Simulation summary

Calculations on the (001) surface of rock salt AlAs (15.8 Å film) with DFT (PBEsol) yield a density of states within about 0.2 eV of the Fermi level of 0.440 states/eV per atom.

Calculations on the (11-20) surface of PtCoO2 (space group R-3m) (8.4 Å film) with DFT (PBEsol) yield a density of states within about 0.2 eV of the Fermi level of 0.525 states/eV per atom.

With revPBE, we obtain for AuAg₂ (space group P3̄m1) a density of states within about 0.2 eV of the Fermi level of 0.276 states/eV per atom and a mean Fermi velocity of 12.85 10⁵ m/s.

With r2SCAN meta-GGA, we obtain for the (100) surface of K₂Au₃ (space group Immm) (9.7 Å film) (remark: doubtful) a density of states within about 0.2 eV of the Fermi level of 0.164 states/eV per atom.

Calculations on a nanosheet of CrAsBr (space group P3m1) (4 layers) with DFT-LDA (remark: doubtful) yield a density of states within about 0.2 eV of the Fermi level of 0.242 states/eV per atom and a spin polarisation near the Fermi level of 53.60 %.

Calculations on the (100) surface of MnFeB₂ (space group Pmn2₁) (5.9 Å film) with DFT (PBEsol) yield a density of states within about 0.2 eV of the Fermi level of 0.521 states/eV per atom, a spin polarisation near the Fermi level of -51.85 % and a largest spin moment on one atom of 2.455 μB.

Calculations on a nanosheet of Hf₃Se₅Te (space group Cm) (2 layers) with PBE+D3(BJ) (remark: doubtful) yield a density of states within about 0.2 eV of the Fermi level of 0.091 states/eV per atom.

With DFT (PBEsol), we obtain for BaPbH₆ (space group R3̄m) (remark: doubtful) a density of states within about 0.2 eV of the Fermi level of 0.034 states/eV per atom.

Calculations on PtAs₂ (space group P3̄m1) with r2SCAN meta-GGA yield a density of states within about 0.2 eV of the Fermi level of 0.414 states/eV per atom and a mean Fermi velocity of 10.58 10⁵ m/s.

With DFT (PBE), we obtain for the (112̄0) surface of IrCu (space group P6̄m2) (6.6 Å film) a density of states within about 0.2 eV of the Fermi level of 1.236 states/eV per atom.

Calculations on the (0001) surface of CrSi2-type NbGe₂ (6.8 Å film) with PBE+rVV10L yield a density of states within about 0.2 eV of the Fermi level of 1.014 states/eV per atom.

With DFT (PBEsol), we obtain for the (100) surface of Pt₃Pd₂ (space group C2/m) (4.0 Å film) a density of states within about 0.2 eV of the Fermi level of 1.528 states/eV per atom.

With DFT (PBEsol), we obtain for the (101̄0) surface of TaW₂N₃ (space group P6̄2c) (8.7 Å film) a density of states within about 0.2 eV of the Fermi level of 0.519 states/eV per atom.

With optB88-vdW, we obtain for the (110) surface of Ti2CN (space group P4/mmm) (10.7 Å film) a density of states within about 0.2 eV of the Fermi level of 0.338 states/eV per atom.

With DFT (PBE), we obtain for Rh (space group Fm3̄m) a density of states within about 0.2 eV of the Fermi level of 1.274 states/eV per atom and a mean Fermi velocity of 6.192 10⁵ m/s.

With optB88-vdW, we obtain for NdRh₂Si₂ (space group I4/mmm) a density of states within about 0.2 eV of the Fermi level of 0.475 states/eV per atom.